Simulation summary

formula, symmetry, system, theory, remark, result, experiment
Lu2 O7 Ta1 Y1, "Cmcm, #63", -, HSE06, -, theoretical band gap 4.94 eV, -
Ag2 Li1 Sb2 Yb1, "P-3m1, #164", "+3% biaxial strain in the (0001) plane, other dimensions held", HSE06, -, density of states within about 0.2 eV of the Fermi level 0.338 states/eV per atom, -
Co4 Na1 O8 Y1, "F-43m, #216", -3% biaxial strain in the (001) plane, LDA, -, theoretical band gap 0.76 eV, -
ordered Ca2IrCoAl0.5Ga0.5, "C2, #5", -, MACE-MPA-0 (machine-learned potential), -, bulk modulus 71 GPa, -
Al1 Ca1 La1 Sn1, "Amm2, #38", -, r2SCAN, -, formation energy -0.64 eV/atom, -
R-niobium pentoxide, "C2/m, #12", -1.5% biaxial strain in the (100) plane, r²SCAN+rVV10, -, mean electron effective mass 0.57 m_e, unstrained Nb2O5 (phase not stated): electron mass = 3 m_e (density-of-states)
ordered In0.4Ga0.6P0.8As0.2, "Cm, #8", -, evGW@r²SCAN, -, theoretical band gap 1.89 eV, -
V2RhS4Se2, P3m1, -, r²SCAN+rVV10, -, formation energy -0.76 eV/atom, -
Ba4 Bi5 Sn2, "P2/m, #10", -, LDA, doubtful: it includes the strain energy of another functional's geometry, formation energy -0.71 eV/atom, -
Ag2SbGaTe4, Ama2, -, r2SCAN, -, energy relative to the Fmm2 order 27.48 meV/atom, -
V3WSi2C6, P3m1, P3m1 order with 33% unlike pairs, r2SCAN, "doubtful: the average over energy may be far from the value at the Fermi level itself, and can even change the other way", density of states within about 0.4 eV of the Fermi level 0.460 states/eV per atom, -
Ce4 Ir1 S2 Se1, "P2/m, #10", -, PBEsol, -, volume 23.1 Å³/atom, -
Mn4FeNi3, Pmmm, +1% uniaxial strain along [010], PBEsol+DMFT, -, largest lasting moment of a d shell in the paramagnet 3.502 μB; largest instantaneous moment of a d shell 3.661 μB, -
MnCN2 (manganese carbodiimide), "P6_3/mmc, #194", -, r2SCAN, not the ground state, volume 11.6 Å³/atom, -
Ca1 Fe1 Ge2 Ir1, "I-4m2, #119", +1.5% biaxial strain in the (100) plane, HISS, -, net magnetic moment 0.68 μB/atom, -
C12H12N2Te2, "P-1, #2", at 2 GPa, mBEEF, -, theoretical band gap 1.62 eV, -
Mn1 Pt2 Ti1, "P4/mmm, #123", -, WC, -, formation energy -0.71 eV/atom, -
Ga4NPAs2, P3m1, -, r2SCAN, -, lattice constant a 3.778 Å; lattice constant c 12.41 Å; density 5.125 g/cm³; mean distance to the nearest neighbour 2.241 Å, -
Ga1 Ni6 Zr1, "P4/mmm, #123", -, PBEsol+DMFT, -, largest lasting moment of a d shell in the paramagnet 0.091 μB; largest instantaneous moment of a d shell 1.007 μB; mass enhancement of the quasiparticles 1.494, -
Sc3SnP2, P63/mmc, -, PBEsol, -, bulk modulus 87 GPa, -
Ag2 Ca2 In7 La1, "R-3m, #166", -, PBEsol, -, density of states within about 0.4 eV of the Fermi level 0.431 states/eV per atom, -
Ga1 O6 Sc3, "R3, #146", -, r2SCAN, -, onset of strong absorption (10 per μm) 5.158 eV; reflectance at 589 nm 12.89 %; refractive index at 589 nm 2.120; extinction coefficient at 589 nm 0.000; refractive index at 193 nm 2.514; extinction coefficient at 193 nm 1.106, -
SNAS (Sr3Al3Si2NbO14), -, -, DD-r²SCANH, -, theoretical smallest direct gap 7.277 eV, -
Hg1 S2 Te1 Zn2, "I-4m2, #119", at 6 GPa, LMBJ, -, theoretical smallest direct gap 1.664 eV, -
Al5 As6 Ga1, "Pmm2, #25", +1.2% biaxial strain in the (001) plane, LDA, -, volume 22.6 Å³/atom, -
ordered Sn0.5Si1.5O3, "R3, #146", -, DD-PBE0, -, theoretical smallest direct gap 3.393 eV, -
Al2 Ru1, "Fddd, #70", -, PET-OMAD-S (machine-learned potential), -, volume 13.7 Å³/atom, -
Ir1 Mo1 Ni1, "P2_1/m, #11", -, HSE06, -, volume 13.2 Å³/atom, -
Al1 Rh1 U1, "P-62m, #189", +0.75% uniaxial strain along [0001], PBEsol, -, mean transverse strain -0.333 %, -
Cl6 Si1 Sr1, "Fm-3m, #225", on the lattice of BaSiCl6, GLLB-SC, -, mean electron effective mass 0.61 m_e, -
Cu1 Sb3 Sn2, "Cm, #8", -, r2SCAN, -, lattice constant a 7.736 Å; lattice constant b 13.42 Å; lattice constant c 7.746 Å; density 5.837 g/cm³; mean distance to the nearest neighbour 2.670 Å; β of the conventional cell 109.5 °, -
Br1 Cl3 Cr1 O1, "P1, #1", -, r²SCAN+rVV10, -, volume 21.2 Å³/atom, -